formula	system	method	result
otherwise H-covered Si(111)	reaction CH3* + H* → CH4(g) (recombinative desorption) at two neighbouring top atoms (Si-CH3 and Si-H), 1.15 nm² cell	r²SCAN+rVV10	zero-point correction to the activation barrier -0.12 eV
α-cristobalite SiO2(101) with 4.9 single silanols per nm²	etch step (*O)3Si(CH3) + H2O(g) → (*O)2Si(CH3)(OH) + *OH (H2O breaking the Si-O back bond), 1.63 nm² cell	r²SCAN+rVV10	barrier ZPE correction (referenced to the adsorbed initial state) -0.09 eV; zero-point vibrational energy (ZPVE) contribution to the transition state energy relative to isolated reactants 0.00 eV; zero-point energy term in the adsorption energy of the pre-reaction complex 0.08 eV; zero-point energy correction to the reaction energy relative to the separated reactants 0.08 eV